Simulation summary

- Sr2CuOsO6 (space group I4/m), (100) surface, 5.3 Å film: HISS (remark: doubtful: this k-mesh is coarse for a metal) IP 5.82 eV
- InAl2B2As5 (11-20) (space group R3m), slab thickness = 7.6 Å: PBEsol EA 4.39 eV